Calculated properties

compound	space group	system	theory	result
AlRbGeBr6	P312	-	r²SCAN	density 3.480 g/cm³; mean distance to the nearest neighbour 2.653 Å; lattice constant a 6.944 Å; lattice constant c 7.593 Å; mean distance from the Al site to its 6 nearest neighbours 2.518 Å
CdNi2Si2 (cadmium nickel silicide)	I4/mmm	-	GGA-PBEsol	density of states within about 0.2 eV of the Fermi level 0.483 states/eV per atom; elastic constant C11 170.0 GPa; elastic constant C12 99.16 GPa; elastic constant C13 123.2 GPa; elastic constant C33 204.0 GPa; elastic constant C44 -12.57 GPa
Zr2VB4 (zirconium vanadium boride)	Immm	-	GGA-PBEsol	density of states within about 0.2 eV of the Fermi level 0.420 states/eV per atom
Ta-V-Mo compound Ta2VMo2	R-3m	-	GGA-PBEsol	volume 15.7 Å³ per atom
Sc-Ir-Cu compound Sc2IrCu	Fm-3m	-	DFT-LDA	formation energy -0.70 eV per atom
Zr-Au-Ga compound ZrAuGa	F-43m	-	PET-OMat-S (machine-learned potential)	volume 20.9 Å³ per atom
La2GaAl2Ge	P-6m2	+0.5% biaxial strain in the (0001) plane	GGA-PBEsol	lowest optical phonon at the zone centre (negative if imaginary) 47.50 cm⁻¹
Sr-Y-Zn compound SrYZn4	Immm	-	HISS	density of states within about 0.2 eV of the Fermi level 0.532 states/eV per atom